Calculated properties

Within r2SCAN+D4, Au₃La₃Sb₄ (I4̄3d) is found to have an average electron effective mass of 0.30 m_0. ClCsGeO₆ (P312) was studied in r2SCAN+D3(BJ), where its average electron effective mass equals 0.72 m_0. InMgRhZr (F4̄3m) was studied in r²SCAN, where its average electron effective mass equals 0.75 m_0. Cs₂F₆NNa (Fm3̄m) (at a pressure of 9 GPa) was studied in SCAN+rVV10, where its average electron effective mass equals 1.47 m_0. Cd₆SSeTe₄ (Cm) was studied in vdW-DF2, where its average electron effective mass equals 0.09 m_0. Within MVS, ordered ZnSe₀.₅S₀.₅ (P4̄m2) is found to have an average electron effective mass of 0.19 m_0. Within rVV10, P4S9 (P21/c) (remark: doubtful: the k-points may have missed a band edge, or a crossing of bands) is found to have an average electron effective mass of 1.58 m_0. Within GGA-PBEsol, Zr4IrRh3As4 (P-43m) is found to have an average electron effective mass of 0.57 m_0. C₄H₅N₂O₃P (P2₁/c) was studied in rVV10, where its average electron effective mass equals 2.97 m_0. α-magnesium sesquicarbide (at a pressure of 3 GPa) was studied in GGA-PBEsol, where its average electron effective mass equals 0.45 m_0. Within optPBE-vdW, C18H10F3NO6S4 (P-1) (at 2 GPa) is found to have an average electron effective mass of 6.21 m_0. Within GGA-PBEsol, ordered K₀.₄Na₀.₆Br (C2/m) is found to have an average electron effective mass of 0.35 m_0. Within r²SCAN, In5AlP5As (P3m1) (on the lattice of Ga5AlP5As) is found to have an average electron effective mass of 0.37 m_0. C₅H₅BrClN (Pca2₁) (at a pressure of 1.5 GPa) was studied in PBEsol+D3, where its average electron effective mass equals 3.69 m_0. Within GGA-PBEsol, orthorhombic barium titanate ([010], [100] shear strain component = +4.5%) is found to have an average electron effective mass of 0.71 m_0. As measured, unstrained BaTiO3 (P4mm) has an electron mass of 6.5 m_e. manganese hexafluorotitanate (MnTiF₆) (Fm3̄m) (-1% isotropic strain within the (111) plane) was studied in GGA-PBEsol (remark: doubtful), where its average electron effective mass equals 2.49 m_0. Within r²SCAN, Cd₂O₆WZn (P2₁/c) is found to have an average electron effective mass of 0.78 m_0. F₂O₉Pb₂Ti₄ (C2/m) was studied in optB88-vdW, where its average electron effective mass equals 1.73 m_0. Within HSE06+D3(BJ), C5H4N2O3S2 (P-1) (-3.6% biaxial strain in the (001) plane) is found to have an average electron effective mass of 2.33 m_0. Within LAK, ordered Zn₀.₅Cd₀.₅S₀.₅Se₀.₂₅Te₀.₂₅ (Aem2) is found to have an average electron effective mass of 0.16 m_0. Within rVV10, C₁₂H₉NOS₂ (P2₁/c) (at a pressure of 1 GPa) (remark: doubtful: the cell isn't fully relaxed) is found to have an average electron effective mass of 3.36 m_0. Within GGA-PBEsol, Ta3N5 (Cmcm) (+4.5% shear strain between [001] and [010]) is found to have an average electron effective mass of 0.41 m_0. SrZrSe3 (Pnma) was studied in GGA-PBEsol (remark: doubtful: the gap is so narrow that the bands may be inverted), where its average electron effective mass equals 0.42 m_0. A-type yttrium oxide was studied in TM, where its average electron effective mass equals 0.80 m_0. scheelite-type YVO4 (I41/a) (+2.4% biaxial strain in the (100) plane) was studied in r²SCAN (remark: doubtful), where its average electron effective mass equals 3.05 m_0. Within GLLB-SC, aluminum arsenate (AlAsO₄) (C222₁) (-3% equibiaxial strain in (001), other strain components zero) is found to have an average electron effective mass of 0.62 m_0. LaBi3Mo4N12 (C2) was studied in GGA-PBEsol, where its average electron effective mass equals 1.03 m_0. O₆Se₂Zr (P3̄m1) (-1.5% isotropic strain within the (0001) plane) was studied in rev-vdW-DF2, where its average electron effective mass equals 0.92 m_0. Within GGA-PBEsol, ordered Sc₀.₆In₀.₂Al₀.₂N (R3m) (at a pressure of 4 GPa) is found to have an average electron effective mass of 0.45 m_0. Within AK13, Cu₂InLiSe₄Ti (P4̄2m) is found to have an average electron effective mass of 3.28 m_0. Within r2SCAN+D3(BJ), C₃₀H₁₂O₄ (P1̄) (at a pressure of 2 GPa) (remark: doubtful) is found to have an average electron effective mass of 2.43 m_0. C4H9N (P21/c) (+2.25% shear strain between [100] and [010]) was studied in r2SCAN+D3(BJ) (remark: doubtful: the cell may not be fully relaxed), where its average electron effective mass equals 1.27 m_0.